Compound & Symmetry & System & Functional & Specific surface energy [J m⁻²] \\
\hline
Co5Al4Si & P4/mmm & (110) surface & r2SCAN & 2.1 \\
CdIn$_{2}$GeN$_{4}$(103) surface & I-42m & - & r2SCAN & 1.6 \\
Cu$_{3}$NiCr$_{8}$S$_{16}$(11-26) surface & R3m & - & r2SCAN & 0.9 \\
Mn$_{2}$FeSi(100) surface & F-43m & - & r2SCAN & 2.1 \\